Calculated properties

r²SCAN+rVV10 run on hydroxylated monoclinic ZrO2(001), with 7.5 bridging OH per nm², etch step *Zr + *OH + HF(g) + HF(g) → *Zr-F + HF(g) + H2O(g) (HF turning OH into H2O, with a second HF as the proton's relay), 1.07 nm² cell finished: zero-point contribution to the pre-reaction co-adsorption energy of the two molecules = 0.14 eV, zero-point energy correction to the reaction energy from separated reactants to separated products = 0.01 eV
r²SCAN+rVV10 run on amorphous SiO2 with an OH coverage of 4.1 nm⁻², etch step (*O)2SiF2 + HF(g) + NH3(g) → (*O)SiF3 + *OH + NH3(g) (HF breaking the Si-O back bond, with NH3 as the proton's relay; once the site has reacted with 1 HF), site with one Si atom initially bonded to two F (1.57, 1.57 Å) and two O (1.61, 1.61 Å), 1.45 nm² surface cell (remark: a proton is already shared or passed in the adsorbed state; one patch of a glass that a learned potential made; one site of one small amorphous model; the surface is metastable, as it has a lower form) finished: zero-point energy correction to the co-adsorption energy of the reactant pair before reaction = 0.19 eV